Computed values

DFT (r2SCAN) run on V₂MoB₆ (No. 166) (remark: doubtful: it includes the strain energy of another functional's geometry) finished: energy of mixing ΔE_mix (reference states: VB₂ and MoB₂, both in space group P6/mmm) = 3.402 meV per atom